LAK on r2SCAN geometries gives an O atom (bonded to 3 Ga; to 3 Ga and 1 Zn without the defect; 3.71 Å from the defect) at an O vacancy holding two H (charge +2; as one H on metal and a hydroxyl; the missing O was bonded to 2 Ga and 1 Zn; nearest metals Ga at 1.8 Å, Zn at 1.9 Å, Ga at 2.4 Å, In at 2.8 Å and Zn at 3.6 Å) in amorphous InGaZnO4 (cooled at 270 K/ps) (remark: such values missed their lab check; a learned potential made the glass; includes a lasting rearrangement of the glass; the sign means little, as η is near 1) a C_Q (e²qQ/h) of ¹⁷O of -4.06 MHz.